First-principles data

At the HSE06 on r²SCAN geometries level, a Ga atom (bonded to 5 O at 1.89 to 2.00 Å) in amorphous Ga-Zn oxide (Ga:Zn = 5:1) (defect-free, quenched sample 6) (remark: such values missed their lab check; a learned potential made the glass) shows a quadrupole interaction constant C_Q of the ⁷¹Ga nucleus of 12.6 MHz.

At the LAK on r²SCAN geometries level, a Ga atom (bonded to 5 O; to 6 O without the defect; 3.30 Å from the defect) at interstitial H (charge +1; as a hydroxyl; nearest metals Ga at 2.3 Å, Ga at 2.5 Å, In at 2.7 Å, In at 2.8 Å and Ga at 3.3 Å) in amorphous In-Ga oxide (In:Ga = 1:1) (remark: such values missed their lab check; a learned potential made the glass; includes a lasting rearrangement of the glass; the sign means little, as η is near 1) shows a quadrupole interaction constant C_Q of the ⁷¹Ga nucleus of -20.4 MHz.

According to DFT (r2SCAN), a Ga atom (bonded to 4 O; 3.19 Å from the defect) at an O vacancy (charge +2; the missing O was bonded to 4 Ga; nearest metals Ga at 2.1 Å, Ga at 2.3 Å, Ga at 2.4 Å, Ga at 2.7 Å and Ga at 3.1 Å) in amorphous In-Ga-O with In:Ga = 1:5 (remark: such values missed their lab check; a learned potential made the glass; includes a lasting rearrangement of the glass; the sign means little, as η is near 1) has a quadrupole interaction constant C_Q of the ⁷¹Ga nucleus of 20.5 MHz and a η (EFG) of 0.96.

According to DFT (r2SCAN), a Ga atom (neighbours O at 1.80, 1.87 and 1.88 Å; H at 1.61 Å; nearest metal Zn at 2.88 Å; 1.61 Å from the defect) at interstitial H (charge -1; as H on metal; nearest metals Ga at 1.6 Å, In at 2.1 Å, In at 2.9 Å, Zn at 3.4 Å and Ga at 3.7 Å) in amorphous In-Ga-Zn-O (In:Ga:Zn = 2:1:3) (remark: such values missed their lab check; a learned potential made the glass; usually not the lowest form at this charge; includes a lasting rearrangement of the glass) has a quadrupole interaction constant C_Q of the ⁷¹Ga nucleus of -9.8 MHz and a η (EFG) of 0.66.

According to HSE06 on r²SCAN geometries, a Ga atom (bonded to 4 O at 1.83 to 1.88 Å) (the lower in coupling of 2 such) in amorphous In-Ga-Zn-O (In:Ga:Zn = 3:2:1) (defect-free quenched configuration #3) (remark: such values missed their lab check; a learned potential made the glass) has a quadrupole interaction constant C_Q of the ⁷¹Ga nucleus of 16.1 MHz.

According to DFT (r2SCAN), a Ga atom (bonded to 4 O; 3.89 Å from the defect) at interstitial H (charge +1; as a hydroxyl; nearest metals Ga at 2.2 Å, Ga at 2.4 Å, Ga at 2.6 Å, Ga at 3.1 Å and Zn at 3.3 Å) in amorphous Ga-Zn-O with Ga:Zn = 2:1 (remark: such values missed their lab check; a learned potential made the glass) has a quadrupole interaction constant C_Q of the ⁷¹Ga nucleus of 20.5 MHz and a η (EFG) of 0.30.

At the LAK on r²SCAN geometries level, a Ga atom (bonded to 5 O; 3.29 Å from the defect) at an O vacancy (charge +2; the missing O was bonded to 2 In and 2 Ga; nearest metals In at 2.2 Å, Ga at 2.3 Å, Ga at 2.4 Å, In at 2.7 Å and Ga at 3.3 Å) in amorphous InGaZnO4 (remark: such values missed their lab check; a learned potential made the glass) shows a quadrupole interaction constant C_Q of the ⁷¹Ga nucleus of 15.3 MHz.

According to HSE06 on r²SCAN geometries, a Ga atom (bonded to 5 O at 1.86 to 2.13 Å) in a-Ga₂O₃ (defect-free quenched configuration #7) (remark: such values missed their lab check; a learned potential made the glass) has a quadrupole interaction constant C_Q of the ⁷¹Ga nucleus of 12.3 MHz.

According to LAK on r²SCAN geometries, a Ga atom (bonded to 5 O; to 4 O without the defect; 2.70 Å from the defect) at interstitial H (charge -1; as a hydroxyl; nearest metals Zn at 2.5 Å, Zn at 2.6 Å, Ga at 2.7 Å, In at 2.7 Å and In at 2.8 Å) in amorphous In-Ga-Zn oxide (In:Ga:Zn = 5:1:6) (remark: such values missed their lab check; a learned potential made the glass; it may ionize in a larger cell; metals trap two of the electrons, and in HSE06 such forms are almost never as stable as charge +1; includes a lasting rearrangement of the glass) has a quadrupole interaction constant C_Q of the ⁷¹Ga nucleus of 21.5 MHz.

According to LAK on r²SCAN geometries, a Ga atom (bonded to 5 O; 3.46 Å from the defect) at an O vacancy holding one H (charge +1; as H on metal; the missing O was bonded to 1 In, 1 Ga and 2 Zn; nearest metals Zn at 1.9 Å, Zn at 2.0 Å, Ga at 2.4 Å, In at 2.4 Å and Zn at 2.9 Å) in amorphous In-Ga-Zn-O (In:Ga:Zn = 1:3:6) (remark: such values missed their lab check; a learned potential made the glass) has a quadrupole interaction constant C_Q of the ⁷¹Ga nucleus of -26.4 MHz.

According to HSE06 on r²SCAN geometries, a Ga atom (bonded to 5 O; to 4 O without the defect; 3.74 Å from the defect) at an O vacancy with one H 2.8 Å away (charge -1; as H on metal; the missing O was bonded to 1 Ga and 2 Zn; the metals nearest to the vacant site are Zn at 1.5 Å, Ga at 1.6 Å, Zn at 1.9 Å, Zn at 3.2 Å and Zn at 3.5 Å) in amorphous Ga-Zn-O with Ga:Zn = 1:5 (remark: such values missed their lab check; a learned potential made the glass; metals trap two of the electrons, and in HSE06 such forms are almost never as stable as charge +1; the sign means little, as η is near 1) has a quadrupole interaction constant C_Q of the ⁷¹Ga nucleus of -8.0 MHz.

According to DFT (r2SCAN), a Ga atom (bonded to 4 O at 1.80 to 1.98 Å) in amorphous In-Ga-Zn oxide (In:Ga:Zn = 2:1:2) (defect-free, quenched sample 6) (remark: such values missed their lab check; a learned potential made the glass) has a quadrupole interaction constant C_Q of the ⁷¹Ga nucleus of 28.7 MHz and a η (EFG) of 0.59.